We ran r2SCAN ΔSCF on r2SCAN+rVV10 geometries on a surface Hf atom (bonded to 6 O, and to S of the adsorbate; 1.1 Å below the adsorbate-free surface's top heavy atom) beside intact adsorbed BuSH on clean monoclinic HfO2(-111) slab (adsorption density 0.76 nm⁻²) (remark: its lab check passed, but had no case like this; less sure for a transition metal in a compound) and found that its core-level Hf 4f7/2 binding-energy shift (relative to the substrate's own line) is 0.15 eV, its initial-state part of the Hf 4f7/2 shift (relative to the substrate's own line) is 0.16 eV and its final-state (screening) part of the Hf 4f7/2 shift (relative to the substrate's own line) is -0.01 eV.